Calculated properties

LiAg₂Cl₃ [Cmcm, No. 63] / LDA / hole mass (harmonic mean over directions): 0.597 m_e / energy relative to the I4/mmm order: -3.936 meV/atom / median energy of the optical transitions: 7.196 eV
Hf3VCo4 [P4/mmm], +2% biaxial strain in the (001) plane, other dimensions held / GGA-PBEsol / computed band gap: 0.00 eV